Simulation summary

When V_O with added S near the a-SiO2/a-InGaZnO4 interface (model 2) (0.4 Å from interface 1 on the amorphous SiO2 side) is calculated with HISS (remark: one site in one model; includes a wider rearrangement of the stack; the same calculation in HSE06 missed its lab check), the ε(+3/0) − E_VBM, a-InGaZnO4 is 1.59 eV and the ε(+2/0) − E_VBM, a-InGaZnO4 is 1.54 eV.
When gaseous MgCl(OEt) (name: chloro(ethoxo)magnesium) is calculated with CCSD(T)//ωB97X-D3(BJ) (remark: not checked against measurements), the IP_vert is 9.97 eV, the first adiabatic ionization energy is 9.47 eV, the vertical electron affinity is 0.19 eV, the EA_ad is 0.70 eV and the VDE of the anion is 1.63 eV.
When the reaction N-H* + WCl5 → N-WCl4* + HCl at a full inhibitor layer of acetylacetone (enol) (bound by Hacac + NH2* → C5H7O2* + NH3; 3.4 per nm²), less one molecule per cell, on amorphous Si3N4 with 4.3×10¹⁴ cm⁻² NH2 and 4.3×10¹⁴ cm⁻² NH (1.16 nm² supercell) is calculated with optB88-vdW//r2SCAN+rVV10 (remark: not checked against measurements; its edge-sharing tetrahedra may be unusually reactive; one patch of a glass that a learned potential made; the slab has a lower form), the reaction energy between isolated reactants and isolated products is -0.50 eV.
When a Si atom (in C3H9Si; bonded to 3 C, and to O of the surface) of reacted SiHMe3 (split into C3H9Si (on O) and H (on Mo)) on half-monolayer (2×1) phase of O in triply coordinated sites on Mo(110) (adsorbed at a surface density of 0.89 × 10¹⁴ per cm²) is calculated with RPBE ΔSCF on r2SCAN+rVV10 geometries (remark: its lab check passed, but had no case like this; other products may be lower), the Si 2p3/2 XPS peak position on a Fermi-referenced binding-energy scale calibrated with one measured line is 100.94 eV.